Calculated properties

La5In2 (Ibam); r2SCAN meta-GGA; mean atomic volume 33.7 A^3/atom
TlSbP2Se6 (P21), (10-1)-oriented surface; r²SCAN+rVV10; IP 5.76 eV
Sc2OsAu (Fm-3m); r²SCAN+rVV10; total magnetic moment per atom 0.00 Bohr magnetons per atom
Sc3Se3S (I4132); r2SCAN meta-GGA; modulus of rigidity (G) 44 GPa; Young's modulus E 107 GPa
SrPdCu (Imma); r2SCAN meta-GGA; ρ_calc 7.35 g/cc; E_hull (compound itself excluded from the hull) 45 meV per atom; cohesion energy 3.62 eV atom⁻¹; electronic DOS g(EF) 0.25 per eV per atom
CsCu(SO4)2 (C2/m); r²SCAN+U; ρ_calc 3.63 g/cc; E_hull (compound itself excluded from the hull) 44 meV per atom
Zn2SnSiP4 (I-4), Ga_{Si} defect; the study of a defect (r²SCAN, against HSE06's band edges); defect formation energy at mid-gap under the most favorable growth conditions 0.01 eV; defect formation energy at mid-gap on the lowest-energy site under the most favorable growth conditions 0.01 eV
Rb3PS4 (Pnma); r²SCAN+rVV10; formation enthalpy -1.21 eV atom⁻¹
Cd2GeO4 (Pnma), atoms: as cut; G₀W₀@r²SCAN; bandgap calculated with G0W0 3.62 eV [experimental value: band gap 3.15 eV (indirect)]
B20 RhSn, (210)-oriented surface; r2SCAN meta-GGA; WF 4.56 eV
α-ThSi2-type LaGe2 (I41/amd), (105)-oriented surface; r2SCAN meta-GGA; adsorption energy of intact H2 (r²SCAN) -0.14 eV
TiGe2 (P6222), isolated Ga impurity; r2SCAN meta-GGA; enthalpy of solution of Ga 0.14 eV; enthalpy of dissolution per Ga atom at saturation 0.23 eV; relaxation volume of the Ga solute 0.8 Å3; enthalpy of solution at saturation relative to that from the pure element 0.09 eV
Y16FeW7O48 (P1); r²SCAN0; ρ_calc 6.39 g/cc; E_hull (compound itself excluded from the hull) 50 meV per atom
alpha-Sr2P2O7; r²SCAN+rVV10; modulus of rigidity (G) 31 GPa; Young's modulus E 82 GPa
Sc2AuZn16 (R3m); r2SCAN meta-GGA; modulus of rigidity (G) 53 GPa; Young's modulus E 136 GPa
Mg2HgTe3 (I-4m2); G₀W₀@r²SCAN (with r²SCAN's spin-orbit coupling added); theoretical min. direct gap (G0W0, incl. SOC) 1.96 eV; theoretical ΔEg (direct minus fundamental, SOC-corrected G0W0) 0.00 eV
BaSm5Al3Si9ON20 (P1); r2SCAN meta-GGA; r2SCAN high-frequency relative permittivity 4.93
LiY2Si2 (P4/mbm); r2SCAN meta-GGA; maximum atomic magnetic moment μ_max 0.09 Bohr magnetons; saturation magnetization 0.08 T; absolute spin polarisation at the Fermi level 36 %
La4Ir6O19 (I23); r2SCAN meta-GGA; ρ_calc 8.98 g/cc; cohesion energy 5.78 eV atom⁻¹; electronic DOS g(EF) 0.185 per eV per atom
AgMgGaTe3 (I-42d); HSE06 hybrid DFT; theoretical smallest direct gap 1.67 eV; theoretical E_gap with SO coupling 1.45 eV
HfNbTe4 (P-3m1); r²SCAN+rVV10; modulus of rigidity (G) 23 GPa; Young's modulus E 55 GPa
Ag3GeP7 (P21/m); r2SCAN meta-GGA; ρ_calc 4.82 g/cc; E_hull (compound itself excluded from the hull) -6 meV per atom; cohesion energy 3.35 eV atom⁻¹
SrCa2O3 (P-3m1); HSE06 hybrid DFT; theoretical smallest direct gap 5.29 eV
Bi4GeSe7 (P-3m1), interstitial P; the study of a defect (r²SCAN+rVV10, against HSE06's band edges); defect formation energy at mid-gap under the most favorable growth conditions 1.23 eV; interstitial formation energy at mid-gap (elemental reference) 1.20 eV